First-principles data

Task: estimate the r2SCAN result for vacancy-compensated Mg-doped Pca2₁ ZrO2, Mg on 3.12% of cation sites and vacancies on 1.56% of O sites (ε_biax = +1%, (001) film, one Zr31MgO63 SQS, monodomain, axes: 1 long, 3 along P (P = 0 in fluorite)) (remark: not checked against measurements).
Answer: elastic modulus C11 278 GPa, elastic modulus C22 361 GPa, elastic modulus C33 361 GPa, elastic modulus C23 113 GPa, elastic modulus C13 79 GPa and elastic modulus C12 94 GPa

Task: estimate the scalar-relativistic r²SCAN result for an isolated neutral Zn–Ga atom pair (for the lowest-energy unrestricted determinant found).
Answer: ⟨S**2⟩ at r = 1.2 Å 3.76, ⟨S**2⟩ at r = 1.3 Å 3.76, ⟨S**2⟩ at r = 1.4 Å 3.76, ⟨S**2⟩ at r = 1.5 Å 0.76, ⟨S**2⟩ at r = 1.6 Å 0.76 and ⟨S**2⟩ at r = 1.8 Å 0.76

Q: What does RPBE//rev-vdW-DF2 give for the decomposition of surface-bound BH3 to surface-bound BH2 and H on Ru(0001) with 11.8 coadsorbed F atoms per nm² (simulation cell of 1.02 nm² in the surface plane) (remark: the barrier may be too high, as the path starts above the reactants' lowest state)?
A: The activation barrier relative to the adsorbed reactant is 1.44 eV, the Ea,rev (from separately adsorbed products) is 0.96 eV and the transition-state energy relative to that on the clean surface, both referenced to the gas phase is 2.97 eV.

Q: What does CCSD(T)//ωB97X-D3(BJ) give for gaseous P4 (name: tetraphosphorus)?
A: The VIE is 9.72 eV.